Simulation summary

Compound; Symmetry; Case; Functional; Lowest optical phonon at the zone centre (negative if imaginary) [cm⁻¹]
LiCuFBr; R3m; -; PET-MAD-S 1.6 (machine-learned potential); 63.78
wurtzite CdO; P63mc; +1% biaxial strain in the (11-20) plane; DFT (PBEsol); 52.99